GeHfO6Si in P2
functional: DFT-PBE
remark: doubtful: it includes the strain energy of another functional's geometry
ΔH_mix relative to GeSi2O6 (C222) and GeHf2O6 (C222): -2.731 meV/atom